| Crystal | Space group | System | Method | Strain energy per atom [meV/atom] | Average in-plane stress (tensile positive) [GPa] |
|---|---|---|---|---|---|
| ordered Ge0.5Si0.5O2 | Cmmm | +3% equibiaxial strain in (001) | PET-OMat-S+D3(BJ) (machine-learned potential) | 18.02 | 10.18 |